Simulation summary

Within r²SCAN, SnCoSc (space group Imm2, No. 44) is found to have a net magnetization of 0.00 Bohr magnetons per atom. Within r2SCAN+rVV10, NaLi2GaP2 (space group Pmc21) is found to have a net magnetization of 0.00 Bohr magnetons per atom. Within r²SCAN, LaAl2(BO3)3 (space group P321) is found to have a net magnetization of 0.00 Bohr magnetons per atom. HgAs2 (space group C2/m) was studied in rev-vdW-DF2, where its net magnetization equals 0.00 Bohr magnetons per atom.